{"formula": "rhombohedral double perovskite Ba2BiTaO6", "case": "Nb on the Bi site (NbBi), 1/4 substitution", "xc": "r2SCAN meta-GGA", "remark": "doubtful: two programs disagree under PBEsol", "maximum local spin moment [μB]": 1.096}
{"formula": "AgCr4MnSe8", "sg": "I-4m2", "xc": "HSE06 hybrid DFT", "maximum local spin moment [μB]": 4.405}
{"formula": "GdAlO3", "sg": "Imma", "xc": "vdW-DF2", "maximum local spin moment [μB]": 6.758, "measured": "GdAlO3 (Pnma): ordered moment = 6.1 μB (for Gd, below 0.83 of the Néel temperature, neutron diffraction)"}
{"formula": "AgFeO2", "sg": "C2/c", "xc": "HSE06 hybrid DFT", "remark": "doubtful: the run may have ended in a false, metastable or unconverged electronic or spin state", "maximum local spin moment [μB]": 0.954}
{"formula": "MgMoF6", "sg": "C2/m", "case": "atomically thin sheet, 1 layer thick", "xc": "r2SCAN+D3(BJ)-ATM", "maximum local spin moment [μB]": 1.264}
{"formula": "VMoO5 (010) surface", "sg": "Cm", "case": "slab thickness = 3.7 Å", "xc": "DFT (PBEsol)", "maximum local spin moment [μB]": 0.603}
{"formula": "YNiF5", "sg": "C2/c", "case": "(100) surface, 8.1 Å film", "xc": "LDA+U", "remark": "not the ground state", "maximum local spin moment [μB]": 1.778}
{"formula": "Li4MoO5", "sg": "P-1", "case": "P substituting for O (site 2 of 5), 1 in 20", "xc": "DFT (PBEsol)", "remark": "doubtful: differences from other cells or methods may come from unequal k-meshes, smearings or other settings", "maximum local spin moment [μB]": 0.364}